formula, symmetry, theory, formation energy [eV per atom]
AgSb3Te4, #139, HSE06 hybrid DFT, -0.03
Ca4PdAg, P4/mcc, DFT (PBEsol), -0.36